1. the fifth transition state in the aqueous cleavage of the Zr-O bond of Zr(OH)3-OZr(OH)3 (a cluster model of ZrO2) by two HF, 3 further explicit waters, etchant at 1 mol/L, its parts already together, a path on which the metal first binds the new group; at this point: Zr-O breaks: ωB97M-V/SMD//B3LYP-D4 Wiberg bond index of the Zr–O bond to the leaving group 0.06, charge of the central Zr in Knizia's intrinsic atomic orbital scheme 1.85 e, leaving O atom charge (IAO) -0.70 e
2. Zr-O acid hydrolysis TS with H3O⁺ in water, Zr(OH)3-OZr(OH)3 cluster model of ZrO2, 3 further explicit waters, etchant at 1 mol/L, hydrolysis; at this point: Zr-O breaks: ωB97M-V/SMD//B3LYP-D4 Wiberg bond index of the Zr–O bond to the leaving group 0.06